Mn solute atom at the [11̄0]-axis Σ11 symmetric tilt CSL boundary on the (113) plane of fcc Ir, Ir substitutional site, 1.3 Å off the boundary plane, 1 solute/0.86 nm²; r2SCAN (remark: this method missed its lab check); dopant or impurity segregation energy, bulk Ir substitutional site as zero (negative if trapped) -0.11 eV